First-principles data

Formula & Space group & Theory & Result \\
\hline
Cd2PI & Pna21, orthorhombic & the learned potential PET-MAD, at its own relaxed structure and not DFT's & V0 (MLIP-relaxed structure) 32.37 Å³ per atom; formation energy ΔEf with structures relaxed and evaluated by a machine-learned interatomic potential -0.403 eV per atom; ΔE_MLIP vs. competing phases (all phases MLIP-relaxed) -21 meV atom⁻¹ \\
ZnRh3MgLi & P-6, hexagonal & DFT-PBEsol & e-ph-limited resistivity at room temperature, minimised over current direction 13.76 μΩ·cm; maximum-to-minimum directional resistivity ratio 1.12; electron-phonon resistivity at 77 K in the Ziman approximation 2.39 μΩ·cm; phonon-limited temperature coefficient of resistivity α (300 K) 0.36 % per K; Drude relaxation time at room temperature 20.5 fs; plasma frequency (PBEsol) 4.02 eV \\
PaAcBa2O6 & R-3, rhombohedral & r2SCAN+rVV10 & D_calc 7.49 g/cm³; cohesive energy per atom 6.80 eV per atom \\
RuLaGe & P4/nmm, tetragonal & DFT-r2SCAN & formation energy -0.74 eV per atom \\
Cu4MgSc & F-43m, cubic & r2SCAN, for the best-conducting or the mean polarisation & lowest plasmon energy (best-conducting or mean polarization) 12.22 eV \\
AlMgAgO3 & R3m, rhombohedral & DFT-r2SCAN & volume per atom 10.8 Å³ per atom \\
Zn2Pd3Ba & P6/mmm, hexagonal & phonons alone in r2SCAN, at 300 K & mean free path of conduction electrons at room temperature with the r2SCAN meta-GGA 16.8 nm \\
Al2Pt2Si & P-3m1, trigonal & rev-vdW-DF2 & formation energy -0.75 eV per atom \\